Task: estimate the PET-MAD-S 1.6 (machine-learned potential) result for famatinite-type Cu3AsSe4 (uniaxial strain ε = +1.5% along [100]).
Answer: E_strained − E_unstrained 0.763 meV atom⁻¹ and axial stress under uniaxial loading (tensile positive) 0.724 GPa

Q: What does PBEsol give for monoclinic TaNbO5 in P2/m (strained +1.12% in shear between [010] and [100])?
A: The E_strained − E_unstrained is 0.297 meV atom⁻¹ and the shearing stress is 0.684 GPa.